Ni7Ga8 (R3) by DFT-PBE => formation energy per atom -0.36 eV atom⁻¹
NiFeGaO4 (Imma) by DFT-PBE => formation energy per atom -1.32 eV atom⁻¹
Co4I3Br9 (C2), no spin by r2SCAN+rVV10 => formation energy per atom -0.40 eV atom⁻¹
CaIrO4 (P21/c) by DFT-r2SCAN => net magnetic moment μ 0.00 μB/atom
NaRh6Si4 (P-6m2) by DFT-r2SCAN => D_calc 8.02 g/cm3, energy above the convex hull of competing phases -8 meV per atom, E_coh 5.55 eV atom⁻¹, D(E_F) 0.33 per eV per atom
Cs2BiSbSe4 (P2_1) by r2SCAN+rVV10 => formation energy per atom -0.86 eV atom⁻¹
Rb2Pt3Nb2O12 (C2/m) by r2SCAN+rVV10 => D_calc 5.95 g/cm3, energy above the convex hull of competing phases 79 meV per atom, E_coh 5.26 eV atom⁻¹
Rb2PtAs2 (Cmcm) by r2SCAN+rVV10 => D_calc 5.73 g/cm3, E_coh 3.38 eV atom⁻¹
CrUO6 (C2/c) by r2SCAN+U => formation energy per atom -2.46 eV atom⁻¹
RbSrBr3 (R3c) by DFT-r2SCAN => formation energy per atom -2.25 eV atom⁻¹
IrAsTe (P2_13) by DFT-HSE06 => calculated energy band gap 1.48 eV
K2NiCl6 (P-3m1) by DFT-HSE06 => calculated energy band gap 1.65 eV
cesium hexabromotungstate(IV) (I4/mmm) by r2SCAN+rVV10 => D_calc 5.10 g/cm3, energy above the convex hull of competing phases -57 meV per atom, E_coh 3.41 eV atom⁻¹
lithium hydroxide (P4mm) by DFT-HSE06 => calculated smallest direct gap 5.65 eV
Ra7O4I6 (C2/m) by r2SCAN+rVV10 => net magnetic moment μ 0.00 μB/atom
W2Al (P-3m1) by DFT-PBE => formation energy per atom 0.00 eV atom⁻¹